Simulation summary

Formula  System  Theory  Remark  Formation energy [eV]
AlPSiS  neutral vacancy on the Si sublattice (V_Si) in a sheet, 48-atom supercell, referenced to the pure elements  WC  doubtful: it includes the strain energy of another functional's geometry  1.68